r²SCAN+rVV10 predicts that polar orthorhombic (Pca21) Hf0.5Zr0.5O2 with Al on 3.12% of the cation sites and P on 3.12% of the cation sites (stress-free, one quasi-random Hf15Zr15AlPO64 cell) has an effective coordination number of Al of 5.6, a mean bond length of Al of 1.961 Å, an effective coordination number of Hf of 6.4, a mean bond length of Hf of 2.119 Å, an effective coordination number of Zr of 6.5 and a mean bond length of Zr of 2.135 Å.
r²SCAN+rVV10 gives (Al, W)-codoped t-HfO2 (P42/nmc) with dopants on 6.25% and 3.12% of cation sites, respectively (fully relaxed Hf29Al2WO64 supercell, one special quasi-random structure) (remark: the tetragonal cell is distorted, and is tetragonal only on average) an effective coordination number of Al of 4.0, a mean bond length of Al of 1.795 Å, an effective coordination number of Hf of 6.4, a mean bond length of Hf of 2.121 Å, an effective coordination number of W of 5.5 and a mean bond length of W of 1.926 Å.
r²SCAN+rVV10 predicts that rocksalt-structured AlN with 12.5% of its cation sites taken by Zn and 12.5% by Sn (fully relaxed Al36Zn6Sn6N48 supercell, one special quasi-random structure) has an effective coordination number of Al of 5.8, a mean bond length of Al of 2.045 Å, an effective coordination number of Sn of 5.9, a mean bond length of Sn of 2.132 Å, an effective coordination number of Zn of 5.8 and a mean bond length of Zn of 2.149 Å.
r²SCAN+rVV10 predicts that rocksalt-structured Al0.75Sc0.25N with 4.17% of its cation sites taken by Zn and 4.17% by Hf (fully relaxed Al32Sc12Hf2Zn2N48 supercell, one special quasi-random structure) has an effective coordination number of Al of 5.9, a mean bond length of Al of 2.065 Å, an effective coordination number of Sc of 5.9, a mean bond length of Sc of 2.162 Å, an effective coordination number of Zn of 5.8 and a mean bond length of Zn of 2.187 Å.
r²SCAN+rVV10 gives layered hexagonal (held flat) Al0.67Sc0.33N with Si on 8.33% of the cation sites and C on 8.33% of the anion sites (stress-free, one quasi-random Al28Sc16Si4C4N44 cell) an effective coordination number of Al of 4.5, a mean bond length of Al of 1.974 Å, an effective coordination number of Sc of 4.8, a mean bond length of Sc of 2.115 Å, an effective coordination number of Si of 3.8 and a mean bond length of Si of 1.854 Å.
r²SCAN+rVV10 gives Ca-Ti codoped zincblende Al0.67Sc0.33N with 4.17% and 4.17% of the cations replaced, respectively (fully relaxed Al28Sc16Ti2Ca2N48 supercell, one special quasi-random structure) an effective coordination number of Al of 4.0, a mean bond length of Al of 1.916 Å, an effective coordination number of Sc of 4.0, a mean bond length of Sc of 2.074 Å, an effective coordination number of Ca of 4.0 and a mean bond length of Ca of 2.255 Å.
r²SCAN+rVV10 gives monoclinic P21/c Hf0.75Zr0.25O2 with 6.25% cation-site Al doping and 1.56% of O sites vacant for charge compensation (fully relaxed Hf23Zr7Al2O63 supercell, one special quasi-random structure) an effective coordination number of Al of 5.2, a mean bond length of Al of 1.923 Å, an effective coordination number of Hf of 6.6, a mean bond length of Hf of 2.120 Å, an effective coordination number of Zr of 6.5 and a mean bond length of Zr of 2.124 Å.
r²SCAN+rVV10 gives layered hexagonal (held flat) AlN with In on 12.5% of the cation sites and Gd on 12.5% of the cation sites (stress-free, one quasi-random Al36In6Gd6N48 cell) an effective coordination number of Al of 4.2, a mean bond length of Al of 1.955 Å, an effective coordination number of Gd of 4.7, a mean bond length of Gd of 2.258 Å, an effective coordination number of In of 4.7 and a mean bond length of In of 2.173 Å.
r²SCAN+rVV10 gives (Mg, Zr) co-doped layered hexagonal Al0.75Sc0.25N with 8.33% Mg and 8.33% Zr on the cation sites, layers held flat (fully relaxed Al28Sc12Zr4Mg4N48 supercell, one special quasi-random structure) an effective coordination number of Al of 4.4, a mean bond length of Al of 1.973 Å, an effective coordination number of Zr of 4.8, a mean bond length of Zr of 2.099 Å, an effective coordination number of Sc of 4.8 and a mean bond length of Sc of 2.117 Å.
r²SCAN+rVV10 predicts that Hf0.5Zr0.5O2:(Al,Ta) in the polar Pca2₁ phase, on 6.25% and 6.25% of cation sites respectively ((001) film, in-plane biaxial strain 0%, a single quasi-random Hf14Zr14Al2Ta2O64 configuration) has an effective coordination number of Al of 5.7, a mean bond length of Al of 1.960 Å, an effective coordination number of Hf of 6.6, a mean bond length of Hf of 2.122 Å, an effective coordination number of Zr of 6.6 and a mean bond length of Zr of 2.139 Å.
r²SCAN+rVV10 gives polar orthorhombic (Pca21) ZrO2 with Al on 12.5% of the cation sites and compensating vacancies on 3.12% of the O sites, with the dopants clustered on neighbouring sites (stress-free, Zr28Al4O62 cell) an effective coordination number of Al of 4.9, a mean bond length of Al of 1.886 Å, an effective coordination number of Zr of 6.5, a mean bond length of Zr of 2.135 Å, an effective coordination number of O of 3.2 and a mean bond length of O of 2.096 Å.
r²SCAN+rVV10 predicts that Sr-Ti codoped zincblende AlN with 8.33% and 8.33% of the cations replaced, respectively (fully relaxed Al40Sr4Ti4N48 supercell, one special quasi-random structure) has an effective coordination number of Al of 4.0, a mean bond length of Al of 1.902 Å, an effective coordination number of Ti of 3.9, a mean bond length of Ti of 1.933 Å, an effective coordination number of Sr of 4.0 and a mean bond length of Sr of 2.369 Å.